* surface step HI* + Cl* → HCl* + I* on an Ru(0001) slab carrying 7.9 preadsorbed Cl atoms per nm², A = 1.02 nm²: optB88-vdW//rev-vdW-DF2 (remark: the same calculation in rev-vdW-DF2 missed its lab check on clean surfaces' barriers; an adsorbed state may be short-lived; the barrier may be too high, as the path starts above the reactants' lowest state) transition-state energy relative to the separately adsorbed reactants 0.99 eV
* reaction MoCp2Cl2* + O* → Mo(cyclo[CCHCHCHCH])CpCl2* + OH* on Mo(110): optB88-vdW//rev-vdW-DF2 (remark: the same calculation in rev-vdW-DF2 missed its lab check; the path may rise further; the barrier may be far too high, as the path may not begin at the reactant's lowest pose; only an estimate, as no saddle converged; further bonds break past the saddle) transition-state energy relative to the separately adsorbed reactants 0.75 eV
* HCOOH* + Cl* -> HCOO* + HCl* on Rh (111): RPBE//rev-vdW-DF2 (remark: the top lies below the separated reactants or products) transition-state energy relative to the separately adsorbed reactants 0.81 eV